1. the gas-phase reaction Ru(C2H5)Cp(CO)2 + cyclo[NHSiH2NHSiH2] → Ru(NHSiH2NHSiH2CH2CH3)Cp(CO)2, second reactant: a molecular model of a silazane ring of two Si; surface modeled: silicon nitride: ωB97X-D3(BJ) Ru-C distance (broken bond, in the product) 4.65 Å, Ru-C Mayer bond order (broken bond, in the product) 0.00, Ru-N distance (new bond in the product) 2.07 Å, Ru-N Mayer bond order (new bond in the product) 0.73, Si-C distance (new bond in the product) 1.87 Å, Si-C Mayer bond order (new bond in the product) 1.08